Calculated properties

We ran RPA on polydymite (trinickel tetrasulfide) (geometry: r2SCAN) and found that its formation energy is -0.39 eV per atom. Experimentally, it has a formation enthalpy of -301.2 kJ/mol (298 K).